r²SCAN+rVV10 run on BaCeCuTeS2 in #63 finished: mean Bader basin volume (Ba) = 28.4 Å³, mean Bader basin volume (Ce) = 20.9 Å³, mean Bader basin volume (Cu) = 14.7 Å³, mean Bader basin volume (Te) = 41.5 Å³, mean Bader basin volume (S) = 33.5 Å³
DFT-r2SCAN run on Cu2Au2Zn in #12 finished: unscreened plasma energy of free electrons = 8.65 eV, least unscreened plasma energy over polarisations = 8.58 eV, plasmonic quality −ε1/ε2 at 633 nm = 3.0, sunlight absorbed by an opaque piece = 20 %, daylight through a 10 nm film = 48 %, width of hyperbolic range = 0.00 eV